Simulation summary

the gas-phase dissociative electron attachment e⁻ + TiI2 → TiI + I⁻ / CCSD(T)//ωB97X-D3(BJ) (remark: not checked against measurements) / thermochemical threshold energy at 0 K: 0.77 eV
the gas-phase dissociative ionization e⁻ + GeH3I → GeH3 + I⁺ + 2 e⁻ / B2GP-PLYP-D3(BJ)//ωB97X-D3(BJ) (remark: not checked against measurements) / thermochemical threshold energy at 0 K: 13.12 eV
reaction GaOI(g) + e⁻ → GaI⁻(g) + O(g) / B2GP-PLYP-D3(BJ)//ωB97X-D3(BJ) (remark: not checked against measurements) / thermochemical threshold energy at 0 K: 2.86 eV
gas-phase dissociative electron attachment e⁻ + MgEt(OH) → Mg(OH) + C2H5⁻ / B2GP-PLYP-D3(BJ)//ωB97X-D3(BJ) (remark: not checked against measurements) / thermochemical threshold energy at 0 K: 2.68 eV
gas-phase dissociative electron attachment e⁻ + 2-C5F8 → C2F5⁻ + CF3CC, parent molecule: octafluoro-2-pentyne / B2GP-PLYP-D3(BJ)//ωB97X-D3(BJ) (remark: not checked against measurements) / thermochemical threshold energy at 0 K: 3.50 eV
the gas-phase dissociative ionization e⁻ + RuCl3(NH2) → RuCl3 + NH2⁺ + 2 e⁻ / B2GP-PLYP-D3(BJ)//ωB97X-D3(BJ) (remark: not checked against measurements) / thermochemical threshold energy at 0 K: 13.76 eV
the gas-phase ion-pair formation e⁻ + SiMe3(NiPr2) → SiMe3⁻ + NiPr2⁺ (rearranged) + e⁻ / PBE0-D3(BJ)//ωB97X-D3(BJ) (remark: not checked against measurements) / thermochemical threshold energy at 0 K: 8.16 eV
gas-phase dissociative ionization e⁻ + BMe2(StBu) → BMe2⁺ + StBu + 2 e⁻ / PBE0-D3(BJ)//ωB97X-D3(BJ) (remark: not checked against measurements) / thermochemical threshold energy at 0 K: 10.48 eV
gas-phase dissociative ionization e⁻ + SiEtCl2 → SiEtCl + Cl⁺ + 2 e⁻ / r²SCAN-D4//ωB97X-D3(BJ) (remark: not checked against measurements) / thermochemical threshold energy at 0 K: 16.73 eV
gas-phase dissociative electron attachment e⁻ + GaMe2(SH) → GaMe2⁻ + SH / B2GP-PLYP-D3(BJ)//ωB97X-D3(BJ) (remark: not checked against measurements) / thermochemical threshold energy at 0 K: 2.88 eV
gas-phase dissociative electron attachment e⁻ + GeH3(OiPr) → GeH3 + OiPr⁻ / B2GP-PLYP-D3(BJ)//ωB97X-D3(BJ) (remark: not checked against measurements) / thermochemical threshold energy at 0 K: 2.05 eV
gas-phase dissociative electron attachment e⁻ + Rh(MeCp)(C2H4) → Rh(MeCp)⁻ + C2H4 / PBE0-D3(BJ)//ωB97X-D3(BJ) (remark: not checked against measurements) / thermochemical threshold energy at 0 K: 1.34 eV
ion-pair production in the gas phase (e + SiBrI3 → SiBrI2⁺ + I⁻ + e) / PBE0-D3(BJ)//ωB97X-D3(BJ) (remark: not checked against measurements) / thermochemical threshold energy at 0 K: 7.26 eV
gas-phase dissociative ionization e⁻ + EtC≡CEt → CH3CHCCCH2CH3⁺ + H + 2 e⁻, parent molecule: 3-hexyne / CCSD(T)//ωB97X-D3(BJ) / thermochemical threshold energy at 0 K: 10.97 eV
gas-phase ion-pair formation e⁻ + MoCp(allyl)(CO) → MoCp(CO)⁺ + allyl⁻ + e⁻ / B2GP-PLYP-D3(BJ)//ωB97X-D3(BJ) (remark: not checked against measurements; a ground state's spin is unsure) / thermochemical threshold energy at 0 K: 9.64 eV
gas-phase CO⁺ formation via e⁻ + Ir(CO)2 → Ir(CO) + CO⁺ + 2e⁻ / r²SCAN-D4//ωB97X-D3(BJ) (remark: not checked against measurements) / thermochemical threshold energy at 0 K: 16.09 eV
the gas-phase dissociative ionization e⁻ + Mg(EtCp)2 → Mg(EtCp)⁺ + EtCp + 2 e⁻ / ωB97M-V//ωB97X-D3(BJ) (remark: not checked against measurements) / thermochemical threshold energy at 0 K: 9.79 eV
the gas-phase dissociative ionization e⁻ + C2H3F → C2H3 + F⁺ + 2 e⁻, parent molecule: fluoroethylene / CCSD(T)//ωB97X-D3(BJ) / thermochemical threshold energy at 0 K: 22.60 eV
gas-phase ion-pair formation e⁻ + MoCp(OH) → MoCp⁺ + OH⁻ + e⁻ / B2GP-PLYP-D3(BJ)//ωB97X-D3(BJ) (remark: not checked against measurements) / thermochemical threshold energy at 0 K: 9.41 eV
gas-phase ion-pair formation e⁻ + MgEt(OH) → MgEt⁺ + OH⁻ + e⁻ / CCSD(T)//ωB97X-D3(BJ) (remark: not checked against measurements) / thermochemical threshold energy at 0 K: 9.43 eV
the gas-phase dissociative electron attachment e⁻ + ZnFBr → ZnF⁻ + Br / CCSD(T)//ωB97X-D3(BJ) (remark: not checked against measurements) / thermochemical threshold energy at 0 K: 1.97 eV
the gas-phase dissociative ionization e⁻ + MoI2 → MoI⁺ + I + 2 e⁻ / r²SCAN-D4//ωB97X-D3(BJ) (remark: not checked against measurements; includes a large, rough spin-orbit shift) / thermochemical threshold energy at 0 K: 10.45 eV
dissociative ionization of gaseous AlHCl2 into AlCl2 + H⁺ + 2 e⁻ by electron impact / ωB97M-V//ωB97X-D3(BJ) (remark: not checked against measurements) / thermochemical threshold energy at 0 K: 17.07 eV
gas-phase dissociative electron attachment e⁻ + TaCl5(SMe2) → TaCl4(SMe2)⁻ + Cl / PBE0-D3(BJ)//ωB97X-D3(BJ) (remark: not checked against measurements) / thermochemical threshold energy at 0 K: 1.97 eV
gas-phase dissociative ionization e⁻ + PMe2(NEt2) → PMe(NEt2)⁺ + CH3 + 2 e⁻ / r²SCAN-D4//ωB97X-D3(BJ) (remark: not checked against measurements) / thermochemical threshold energy at 0 K: 8.75 eV
gas-phase dissociative ionization e⁻ + tBu-dad → (CH3)3CNCHCHN + tBu⁺ + 2 e⁻, parent molecule: 1,4-di-tert-butyl-1,4-diazabutadiene / PBE0-D3(BJ)//ωB97X-D3(BJ) / thermochemical threshold energy at 0 K: 9.74 eV
the gas-phase dissociative ionization e⁻ + PCl2(NEtMe) → PCl2⁺ + NEtMe + 2 e⁻ / CCSD(T)//ωB97X-D3(BJ) (remark: not checked against measurements) / thermochemical threshold energy at 0 K: 11.73 eV
the gas-phase dissociative electron attachment e⁻ + AsHF → AsF⁻ + H / ωB97M-V//ωB97X-D3(BJ) (remark: not checked against measurements) / thermochemical threshold energy at 0 K: 1.76 eV
gas-phase electron-impact dissociative ionization e + CF2Br2 → CFBr2⁺ + F + 2e / B2GP-PLYP-D3(BJ)//ωB97X-D3(BJ) (remark: this method's mean absolute error is over its lab check's limit) / thermochemical threshold energy at 0 K: 12.69 eV
gas-phase dissociative electron attachment e⁻ + P(iPr)Cl2 → P(iPr)Cl + Cl⁻ / B2GP-PLYP-D3(BJ)//ωB97X-D3(BJ) (remark: not checked against measurements) / thermochemical threshold energy at 0 K: -0.12 eV
the gas-phase dissociative ionization e⁻ + SiHFClI → SiHFI + Cl⁺ + 2 e⁻ / CCSD(T)//ωB97X-D3(BJ) (remark: not checked against measurements) / thermochemical threshold energy at 0 K: 17.64 eV
gas-phase dissociative ionization e⁻ + AlCl2(NEt2) → AlCl(NEt2)⁺ + Cl + 2 e⁻ / r²SCAN-D4//ωB97X-D3(BJ) (remark: not checked against measurements) / thermochemical threshold energy at 0 K: 11.50 eV